Calculated properties

rhombohedral LaCuO₃, biaxial ε_∥ = +0.5%, (0001) plane by hybrid DFT (HSE06) -> calculated band gap 0.00 eV
La5As4Bi in I4/mmm by hybrid DFT (HSE06) -> near-Fermi-level density of states (DOS, window half-width ≈ 0.2 eV) 0.041 states/eV per atom
sulfuric anhydride in P2₁/c, no. 14, +3% equibiaxial strain in (001), other strain components zero by r2SCAN+D3(BJ) -> strong-absorption edge at α = 10 × 10⁴ cm⁻¹ 6.981 eV, reflectance (589 nm) 6.281 %, 589 nm refractive index 1.669, optical extinction coefficient at a wavelength of 589 nm 0.000, 193 nm refractive index 2.006, optical extinction coefficient at a wavelength of 193 nm 0.004
ZrNiAgSi₂ in I-4m2, no. 119 by DFT (r2SCAN) -> atomic volume 15.2 Å³ per atom
Ti₃W₃CN₅ in P3m1, no. 156 by DFT (r2SCAN) -> theoretical density 10.83 g/cm^3, average distance from each atom to its closest neighbor 2.125 Å, a-axis length 2.954 Å, unit-cell edge length c 15.78 Å, ⟨d_NN⟩ (W site, 6-fold coordination) 2.199 Å
Au₃Cu in P2₁/m, no. 11 by DFT (r2SCAN) -> heat of formation -0.02 eV atom⁻¹ [experimental value: Au3Cu (phase not stated): formation enthalpy -0.0417 eV/atom (298 K)]
bismuth niobate in Cmcm, no. 63 by DFT (r2SCAN) (remark: doubtful) -> directionally averaged hole effective mass (harmonic mean) 2.772 m0
NiTaNb2W4 in C2/m, -2% biaxial strain in the (001) plane by PET-OMAD-S (machine-learned potential) -> E(ε) − E(0) 14.14 meV atom⁻¹, average of the two in-plane principal stresses (tension taken as positive) -7.288 GPa
PuGe₃ in P4/mmm, no. 123 by HISS -> near-Fermi-level density of states (DOS, window half-width ≈ 0.4 eV) 0.348 states/eV per atom, maximum local spin moment 4.690 Bohr magnetons
LaTaO4 in Cmc21 by hybrid DFT (HSE06) -> calculated direct gap E_g,dir 4.983 eV
Hf₃ZrBi₂As₂ in P3m1, no. 156 by DFT-PBEsol -> atomic volume 22.0 Å³ per atom
Ti4MoGeSi2 in Imm2 by r2SCAN+SOC (remark: doubtful: it includes the strain energy of another functional's geometry) -> heat of formation -0.45 eV atom⁻¹